First-principles data

With optB88-vdW//r2SCAN+rVV10, we obtain for tricarbonyl(1,3-cyclohexadiene)ruthenium adsorbed on a full inhibitor layer of bis(dimethylamino)dimethylsilane (bound by SiMe2(NMe2)2 + H* → SiC4H12N* + C2H7N; 0.7 per nm²) on SiOCH model surface of methylated a-SiO2 (2.8 Si-CH3/nm², 1.4 OH/nm²) (simulation cell cross-section 1.45 nm²) (remark: not checked against measurements; one patch of a glass that a learned potential made; the slab may have a lower form) a molecular adsorption energy (negative if bound) of -0.83 eV. With HSE06//r2SCAN+rVV10, we obtain for a-HfO2 (6.7 OH/nm²) with 6.7 HCl/nm² adsorbed (1.20 nm^2 surface supercell) (remark: a rebuilt layer, which a real surface needn't reach; one patch of a glass that a learned potential made) a highest occupied state of the slab's upper half relative to the vacuum level of -8.14 eV and a LUMO level of the upper half of the slab relative to vacuum of -2.75 eV.